## tetragonal Ba1 Mn2 Sn2 (I4/mmm, #139)
SCAN+rVV10 results
total magnetic moment per atom: 0.00 Bohr magnetons per atom

## K2NbSbO6 (Fm-3m)
r2SCAN results
remark: without LO-TO splitting
highest phonon wavenumber at q = 0 (without LO–TO splitting): 869 cm⁻¹

## monoclinic Cl4 Cs1 Rb2 Tl1 (P2/m, #10)
r2SCAN results
remark: doubtful
hole effective mass (harmonic mean over directions): 2.393 m_e

## tetragonal Br5 K2 Ni1 (I4mm, #107)
SevenNet-l3i5 (machine-learned potential) results
B_0: 12 GPa

## triclinic Br3 Cl1 S4 Ti2 (P1, #1)
r²SCAN+D3(BJ) results
volume: 23.4 Å^3/atom

## Li3RhO4 (Cmmm), +2% biaxial strain in the (010) plane, other dimensions held
HSE06 results
total magnetic moment per atom: 0.00 Bohr magnetons per atom

## rhombohedral I5 K4 Li1 (R3̄m, #166)
PBEsol results
heat of formation: -1.55 eV/atom

## tetragonal Mg1 O2 Sr1 (P4/nmm, #129)
PBEsol results
min. optical phonon freq. at Γ (imag. as negative): 53.92 cm⁻¹
⟨ε_∞⟩: 3.682
long-wavelength index of refraction (isotropic average): 1.919
birefringence Δn (n_e − n_o): 0.071